Q: What does PBE give for a (110) thin film of Sn (ca. 10 Å thick, outermost tin exchanged for indium)?
A: The mean nearest-neighbor separation is 3.086 Å, the vertical distance between the top and bottom atoms is 8.498 Å and the distance from a substituted site to the nearest host atom in the film is 3.095 Å.

Q: What does PBE give for a (100) film of TiO2 (about 9 Å thick, with Se for the outermost O)?
A: The mean nearest-neighbor separation is 2.013 Å, the vertical distance between the top and bottom atoms is 10.43 Å and the distance from a substituted site to the nearest host atom in the film is 2.511 Å.

Task: estimate the PBE+D3(BJ) result for a sheet of W2S3Se in Cm (1 layer).
Answer: mean nearest-neighbor separation 2.429 Å, vertical distance between the top and bottom atoms 3.526 Å, unit-cell parameter a 3.190 Å and b 11.04 Å

Task: estimate the PBEsol result for the (11-20) face of Fe3Ge2 in #187 (7.9 Å slab).
Answer: mean nearest-neighbor separation 2.352 Å, z_max − z_min of the slab's atomic positions 6.362 Å and separation of the closest pair of atoms 2.258 Å